Calculated properties

Within HSE06 ΔSCF on r²SCAN+rVV10 geometries, a surface O atom (bonded to Si, and to Hf of the adsorbate; 0.3 Å below the adsorbate-free surface's top heavy atom) beside the adsorbed product of the step O-Hf(NEtMe)3* + MeOH → O-Hf(NEtMe)2(OMe)* + HNEtMe (earlier: Hf(NEtMe)4 binds at O-H and loses NEtMe as HNEtMe) on OH-terminated α-cristobalite SiO2(101) bearing 4.9 single Si–OH groups per square nanometer (coverage 0.61 per nm²) (remark: its lab check passed, but had no case like this; the product may have lower forms) is found to have an O 1s BE (vs. E_vac of the adsorbate-free surface, one-point calibration to experiment) of 536.34 eV and an O 1s CLS relative to the substrate component of -1.62 eV.